Simulation summary

PW6B95-D3(BJ)//ωB97X-D3(BJ) gives the complex of WH(O)2Cl with Al(CH3)2Cl formed when WO2Cl2 and AlH(CH3)2 exchange ligands in the gas phase (in the singlet electronic state) (remark: not checked against measurements) a H(298 K) − ΣH(free reactants, 298 K) of -163.6 kJ mol⁻¹.
PBE0-D3(BJ)//ωB97X-D3(BJ) predicts that an intermediate of the gas-phase ligand exchange Cu(P(CH3)3)Cp + AlCl3 → Cu(P(CH3)3)Cl + AlCpCl2 (singlet, with both the old and the new bonds) (remark: not checked against measurements) has a H(298 K) − ΣH(free reactants, 298 K) of -146.6 kJ mol⁻¹.
ωB97M-V//ωB97X-D3(BJ) gives the complex of SiBr3CH3 with In(CH3)2Br formed when SiBr4 and In(CH3)3 exchange ligands in the gas phase (in the singlet electronic state) (remark: not checked against measurements) a H(298 K) − ΣH(free reactants, 298 K) of -148.3 kJ mol⁻¹.
ωB97M-V//ωB97X-D3(BJ) predicts that the product complex of the gas-phase ligand exchange Ta(N(CH3)2)5 + Al(CH3)3 → Ta(N(CH3)2)4(CH3) + Al(N(CH3)2)(CH3)2 (in the singlet electronic state) (remark: not checked against measurements) has a H(298 K) − ΣH(free reactants, 298 K) of -98.4 kJ mol⁻¹.
PW6B95-D3(BJ)//ωB97X-D3(BJ) predicts that the gas-phase product complex Pt(CH3CH(CH3)O)F5·HF from the protonolysis PtF6 + CH3CH(CH3)OH (triplet state) (remark: not checked against measurements; strong spin-orbit coupling is left out) has a H(298 K) − ΣH(free reactants, 298 K) of -189.6 kJ mol⁻¹.
r2SCAN-D4//ωB97X-D3(BJ) predicts that the product complex of the gas-phase protolysis Ni(CH2CHCH2)Cp + (CH3)3CNH2 → Ni((CH3)3CNH)Cp + CH3CHCH2 (singlet) (remark: not checked against measurements) has a H(298 K) − ΣH(free reactants, 298 K) of 23.8 kJ mol⁻¹.
PW6B95-D3(BJ)//ωB97X-D3(BJ) gives the reactant complex of the gas-phase protolysis CuI + (CH3)3CNH2 → Cu((CH3)3CNH) + HI (in the singlet electronic state) (remark: not checked against measurements) a H(298 K) − ΣH(free reactants, 298 K) of -161.9 kJ mol⁻¹.
PW6B95-D3(BJ)//ωB97X-D3(BJ) predicts that an intermediate of the gas-phase protolysis Ru(C2H5)Cp(CO)2 + CH3CH(CH3)OH → Ru(CH3CH(CH3)O)Cp(CO)2 + C2H6 (singlet, in which the incoming O or N is bound to a CO's carbon, off the path) (remark: not checked against measurements) has a H(298 K) − ΣH(free reactants, 298 K) of 43.4 kJ mol⁻¹.
r2SCAN-D4//ωB97X-D3(BJ) predicts that the complex of Rh(C2H5)F5 with Zn(C2H5)F formed when RhF6 and Zn(C2H5)2 exchange ligands in the gas phase (S = 3/2) (remark: not checked against measurements) has a H(298 K) − ΣH(free reactants, 298 K) of -440.2 kJ mol⁻¹.
r2SCAN-D4//ωB97X-D3(BJ) gives the reactant-side complex (gas-phase protolysis, Hf(CH3O)I3 + CH3OH → Hf(CH3O)2I2 + HI) (in the singlet electronic state) (remark: not checked against measurements) a H(298 K) − ΣH(free reactants, 298 K) of -80.3 kJ mol⁻¹.
PBE0-D3(BJ)//ωB97X-D3(BJ) gives the reactant-side complex (gas-phase protolysis, MoBr4 + N2H4 → Mo(NH2NH)Br3 + HBr) (triplet state) (remark: not checked against measurements) a H(298 K) − ΣH(free reactants, 298 K) of -113.2 kJ mol⁻¹.
ωB97M-V//ωB97X-D3(BJ) gives the reactant-side complex (gas-phase protolysis, Al(OH)2F + H2O → Al(OH)3 + HF) (in the singlet electronic state) (remark: not checked against measurements) a H(298 K) − ΣH(free reactants, 298 K) of -99.8 kJ mol⁻¹.
ωB97M-V//ωB97X-D3(BJ) predicts that an intermediate complex in the gas-phase insertion reaction of ZrCl4 with SiHCl forming Zr(SiHCl2)Cl3 (singlet, containing both reactant and product bonds, off the reaction pathway) (remark: not checked against measurements) has a H(298 K) − ΣH(free reactants, 298 K) of -102.2 kJ mol⁻¹.
r2SCAN-D4//ωB97X-D3(BJ) predicts that the gas-phase complex formed between NbF5 and CH3C(O)OH before protolysis releases HF and leaves Nb(CH3C(O)O)F4 (in the singlet electronic state) (remark: not checked against measurements) has a H(298 K) − ΣH(free reactants, 298 K) of -108.7 kJ mol⁻¹.
PBE0-D3(BJ)//ωB97X-D3(BJ) predicts that the reactant-complex minimum on the gas-phase potential energy surface for the oxidative addition IrCl(CO)2 + CH4 → IrH(CH3)Cl(CO)2 (in the singlet electronic state) (remark: not checked against measurements) has a H(298 K) − ΣH(free reactants, 298 K) of -34.0 kJ mol⁻¹.
ωB97M-V//ωB97X-D3(BJ) predicts that the complex between the products RhI3 and HCl of the gas-phase RhClI2 + HI protolysis (in the singlet electronic state) (remark: not checked against measurements; a ground state's spin is unsure) has a H(298 K) − ΣH(free reactants, 298 K) of -90.9 kJ mol⁻¹.